Simulation summary

the aqueous half-reaction [MoOF5]²⁻ + H⁺ + e⁻ ⇌ [MoF5(OH)]²⁻ was studied in ωB97M-V/SMD//B3LYP-D4 with no outer waters (remark: this method missed its lab check; the method's mean absolute error on like measurements is 0.49 V), where its standard reduction potential E° versus the standard hydrogen electrode equals -0.22 V.
Within ωB97M-V/SMD//B3LYP-D4 with 12 explicit outer waters, the aqueous half-reaction [MoOCl(OH)2(H2O)2] + H⁺ + e⁻ ⇌ [MoCl(OH)3(H2O)2] (remark: the method's mean absolute error on like measurements is 0.19 V) is found to have a standard reduction potential E° versus the standard hydrogen electrode of -0.05 V.
Within PBE0-D3(BJ)/SMD//B3LYP-D4 with no outer waters and a literature proton hydration energy, the aqueous half-reaction [Cu(NO3)2(H2O)4] + e⁻ ⇌ [Cu(NO3)2(H2O)2]⁻ + 2 H2O (ligand, in any protonation state: nitrate) (remark: the same calculation in ωB97M-V/SMD missed its lab check; the method's mean absolute error on like measurements is 0.38 V) is found to have a standard reduction potential E° versus the standard hydrogen electrode of 0.44 V.
Within PBE0-D3(BJ)/SMD//B3LYP-D4 with 12 explicit outer waters, the aqueous half-reaction [Sn(C2O4)(OH)2(H2O)2] + 2 e⁻ ⇌ [Sn(C2O4)(OH)2]²⁻ + 2 H2O (ligand, in any protonation state: oxalate) (remark: the method's mean absolute error on like measurements is 0.19 V) is found to have a standard reduction potential E° versus the standard hydrogen electrode of -0.10 V.
Within PBE0-D3(BJ)/SMD//B3LYP-D4 with 12 explicit outer waters, the aqueous half-reaction [VCl(H2O)5]²⁺ + e⁻ ⇌ [VCl(H2O)5]⁺ (remark: the method's mean absolute error on like measurements is 0.19 V) is found to have a standard reduction potential E° versus the standard hydrogen electrode of -0.11 V.
Within ωB97M-V/SMD//B3LYP-D4 with no outer waters and a literature proton hydration energy, the aqueous half-reaction [RuF4(H2O)2]⁻ + e⁻ ⇌ [RuF4(H2O)2]²⁻ (remark: this method missed its lab check; the method's mean absolute error on like measurements is 0.49 V) is found to have a standard reduction potential E° versus the standard hydrogen electrode of -1.14 V.
Within r²SCAN-D4/SMD//B3LYP-D4 with no outer waters, the aqueous half-reaction [Sn(C2O4)(OH)4]²⁻ + 2 H⁺ + 2 e⁻ ⇌ [Sn(C2O4)(OH)2]²⁻ + 2 H2O (ligand, in any protonation state: oxalate) (remark: the same calculation in ωB97M-V/SMD missed its lab check; the method's mean absolute error on like measurements is 0.26 V) is found to have a standard reduction potential E° versus the standard hydrogen electrode of -0.05 V.
Within PBE0-D3(BJ)/SMD//B3LYP-D4 with no outer waters, the half-reaction [VOCl(OH)(H2O)3]⁺(aq) + H⁺(aq) + e⁻ → [VOCl(H2O)4]⁺(aq) (remark: the same calculation in ωB97M-V/SMD missed its lab check; the method's mean absolute error on like measurements is 0.38 V) is found to have a standard reduction potential E° versus the standard hydrogen electrode of 1.46 V.
Within PBE0-D3(BJ)/SMD//B3LYP-D4 with no outer waters and a literature proton hydration energy, the aqueous half-reaction [Mn(OH)(H2O)5]²⁺ + e⁻ ⇌ [Mn(OH)(H2O)5]⁺ (remark: the same calculation in ωB97M-V/SMD missed its lab check; the method's mean absolute error on like measurements is 0.38 V) is found to have a standard reduction potential E° versus the standard hydrogen electrode of 1.06 V.
Within r²SCAN-D4/SMD//B3LYP-D4 with 12 explicit outer waters, the aqueous half-reaction [Pt(OH)3(H2O)3]⁺ + 2 H⁺ + 2 e⁻ ⇌ [Pt(OH)(H2O)3]⁺ + 2 H2O (remark: the method's mean absolute error on like measurements is 0.30 V) is found to have a standard reduction potential E° versus the standard hydrogen electrode of 0.67 V.
the aqueous half-reaction [Sn(H2PO4)(OH)3(H2O)2] + 2 H⁺ + 2 e⁻ ⇌ [Sn(HPO4)(H2O)3] + 2 H2O (ligand, in any protonation state: phosphate) was studied in ωB97M-V/SMD//B3LYP-D4 with 12 explicit outer waters plus a DLPNO-CCSD(T) correction found without them (remark: the method's mean absolute error on like measurements is 0.09 V), where its standard reduction potential E° versus the standard hydrogen electrode equals 0.07 V.
the aqueous half-reaction [Ni(OH)3(H2O)3] + e⁻ ⇌ [Ni(OH)3(H2O)3]⁻ was studied in r²SCAN-D4/SMD//B3LYP-D4 with no outer waters and a literature proton hydration energy (remark: the same calculation in ωB97M-V/SMD missed its lab check; the method's mean absolute error on like measurements is 0.26 V), where its standard reduction potential E° versus the standard hydrogen electrode equals 0.14 V.
Within ωB97M-V/C-PCM//B3LYP-D4 with no outer waters, the aqueous half-reaction [AsO2(OH)2]⁻ + 2 H⁺ + 2 e⁻ ⇌ [AsO(OH)2]⁻ + H2O (remark: the same calculation in ωB97M-V/SMD missed its lab check) is found to have a standard reduction potential E° versus the standard hydrogen electrode of 0.36 V.
the aqueous half-reaction [MoCl2(OH)3(H2O)]⁻ + H⁺ + e⁻ ⇌ [MoCl2(OH)2(H2O)2]⁻ was studied in PBE0-D3(BJ)/SMD//B3LYP-D4 with no outer waters (remark: the same calculation in ωB97M-V/SMD missed its lab check; the method's mean absolute error on like measurements is 0.38 V), where its standard reduction potential E° versus the standard hydrogen electrode equals -0.41 V.
Within ωB97M-V/SMD//B3LYP-D4 with 12 explicit outer waters, the aqueous half-reaction [MoO2F(OH)(H2O)2] + e⁻ ⇌ [MoOF(OH)3]⁻ + H2O (remark: the method's mean absolute error on like measurements is 0.19 V) is found to have a standard reduction potential E° versus the standard hydrogen electrode of -0.04 V.
Within ωB97M-V/SMD//B3LYP-D4 with no outer waters and a literature proton hydration energy, the aqueous half-reaction [VOF2(HF)2(H2O)]⁺ + e⁻ ⇌ [VF4(H2O)2] (remark: this method missed its lab check; the method's mean absolute error on like measurements is 0.49 V) is found to have a standard reduction potential E° versus the standard hydrogen electrode of 3.04 V.
Within ωB97M-V/SMD//B3LYP-D4 with 12 explicit outer waters, the aqueous half-reaction [Cu(H3SiO4)(H2O)5]⁺ + e⁻ ⇌ [Cu(H3SiO4)(H2O)] + 4 H2O (ligand, in any protonation state: silicate) (remark: the method's mean absolute error on like measurements is 0.19 V) is found to have a standard reduction potential E° versus the standard hydrogen electrode of 0.01 V.
the aqueous half-reaction [Ru(C4H4O6)(H2O)4]⁺ + e⁻ ⇌ [Ru(C4H4O6)(H2O)3] + H2O (ligand, in any protonation state: L-tartrate) was studied in r²SCAN-D4/SMD//B3LYP-D4 with no outer waters and a literature proton hydration energy (remark: the same calculation in ωB97M-V/SMD missed its lab check; the method's mean absolute error on like measurements is 0.26 V), where its standard reduction potential E° versus the standard hydrogen electrode equals -0.27 V.
the aqueous half-reaction [CrO2F3]⁻ + H2O + 3 H⁺ + 3 e⁻ ⇌ [CrF3(OH)(H2O)2]⁻ was studied in ωB97M-V/C-PCM//B3LYP-D4 with no outer waters (remark: the same calculation in ωB97M-V/SMD missed its lab check), where its standard reduction potential E° versus the standard hydrogen electrode equals 1.62 V.
Within PBE0-D3(BJ)/SMD//B3LYP-D4 with no outer waters and a literature proton hydration energy, the one-electron reduction of [Mn(HO2)2(H2O)4]⁺ to [Mn(HO2)2(H2O)4] in aqueous solution (ligand, in any protonation state: peroxide) (remark: the same calculation in ωB97M-V/SMD missed its lab check; the method's mean absolute error on like measurements is 0.38 V) is found to have a standard reduction potential E° versus the standard hydrogen electrode of 0.19 V.
Within DLPNO-CCSD(T)/CBS//B3LYP-D4 plus ωB97M-V/SMD solvation with no outer waters, the cathodic reaction of [Ge(OH)5]⁻ with 2 H⁺ and 2 e⁻ to give [Ge(OH)3]⁻ and 2 H2O in aqueous media (remark: the same calculation in ωB97M-V/SMD missed its lab check; the method's mean absolute error on like measurements is 0.29 V) is found to have a standard reduction potential E° versus the standard hydrogen electrode of -0.07 V.
the aqueous half-reaction [CrO3F2]²⁻ + H2O + 3 H⁺ + 3 e⁻ ⇌ [CrF2(OH)3(H2O)]²⁻ was studied in ωB97M-V/SMD//B3LYP-D4 with 12 explicit outer waters (remark: the method's mean absolute error on like measurements is 0.19 V), where its standard reduction potential E° versus the standard hydrogen electrode equals 1.70 V.
Within LC-ωPBE-D3(BJ)/SMD//B3LYP-D4 with no outer waters and a literature proton hydration energy, the aqueous half-reaction [Ru(C2H4NO2)(H2O)4]²⁺ + e⁻ ⇌ [Ru(C2H4NO2)(H2O)4]⁺ (ligand, in any protonation state: glycinate) (remark: the same calculation in ωB97M-V/SMD missed its lab check; the method's mean absolute error on like measurements is 0.44 V) is found to have a standard reduction potential E° versus the standard hydrogen electrode of 0.24 V.
Within LC-ωPBE-D3(BJ)/SMD//B3LYP-D4 with no outer waters and a literature proton hydration energy, the aqueous half-reaction [SnCl3(H2O)3]⁺ + 2 e⁻ ⇌ [SnCl3]⁻ + 3 H2O (remark: the same calculation in ωB97M-V/SMD missed its lab check; the method's mean absolute error on like measurements is 0.44 V) is found to have a standard reduction potential E° versus the standard hydrogen electrode of 0.47 V.